{"compound": "NiWP2", "space_group": "P63/mmc", "system": "(10-10) surface, 5.7 Å film", "method": "PBEsol+DMFT", "largest paramagnetic-state d-shell local moment at long times [μB]": 0.028, "largest instantaneous d-electron local moment [μB]": 0.995, "ratio of the quasiparticle effective mass to the band mass": 1.049}
{"compound": "cubic MgScRhZn", "space_group": "F-43m, #216", "system": "Pt substituting for Rh, 1 in every 8 substituted", "method": "DFT (r2SCAN)", "near-Fermi-level density of states (DOS, window half-width ≈ 0.4 eV) [states/eV per atom]": 0.558}